Calculated properties

* adsorbate-free β-Si3N4(0001), surface Si atom (bonded to 3 N, and to C of the adsorbate; 0.1 Å below the adsorbate-free surface's top heavy atom) beside reacted SiMe3Cl (split into C3H8Si (on N and Si), H (on N) and Cl (on Si)), at a coverage of 0.67/nm²: r²SCAN on r²SCAN+rVV10 geometries (remark: the surface is metastable, as it has a lower form; other products may be lower) ground-state Bader charge of Si 2.98 e, final-state Bader charge of Si, including the core-hole charge 2.66 e
* 4H-carborundum, P_C–O_C center, 4H polytype, charge +1, on the C site with 4 Si at 1.89 Å, atom: Si with 2 C at 1.86 to 1.87 Å, 1 P at 2.24 Å, 1 O at 2.35 Å and 1 Si at 2.51 Å, 2.2 Å from the defect: r2SCAN ground-state Bader charge of Si 1.87 e, change in Si Bader charge relative to the perfect crystal -0.86 e